Simulation summary

Task: estimate the r²SCAN+rVV10 result for Ta3SIBr6 (P3m1).
Answer: volume 25.8 Å³ per atom

Task: estimate the r2SCAN result for a chemically disordered alloy of Y₃In₃WO₁₂ (R3̄, No. 148).
Answer: volume 13.0 Å³ per atom

Q: What does r2SCAN give for a chemically disordered alloy of LaIn₀.₈₇₅Y₀.₁₂₅O₃ (Pnma, No. 62)?
A: The volume is 14.2 Å³ per atom.

Task: estimate the r²SCAN+U result for a chemically disordered alloy of Ca₀.₅Mn₁.₅SiO₄ (Pnma, No. 62).
Answer: volume 12.1 Å³ per atom

Task: estimate the r2SCAN result for a chemically disordered alloy of YDyO₃ (Ia3̄, No. 206).
Answer: volume 14.9 Å³ per atom

Q: What does r2SCAN give for a random alloy of Cu2Zn0.25Fe0.75SnS4 (I-42m)?
A: The volume is 19.7 Å³ per atom.

Q: What does r²SCAN+rVV10 give for a chemically disordered alloy of Zr₀.₂₆₇Ti₀.₇₃₃S₃ (P2₁/m, No. 11)?
A: The volume is 19.2 Å³ per atom.

Task: estimate the r2SCAN result for a chemically disordered alloy of Rh₀.₅Co₁.₅MnGe (Fm3̄m, No. 225).
Answer: volume 12.1 Å³ per atom